First-principles data

## V3Mo2Ru (P4/mmm)
r2SCAN+SOC results
density of states within about 0.2 eV of the Fermi level: 0.651 states/eV per atom

## Ge$_{2}$Ir$_{2}$Sr (I4/mmm)
DFT (r2SCAN) results
density of states within about 0.2 eV of the Fermi level: 0.237 states/eV per atom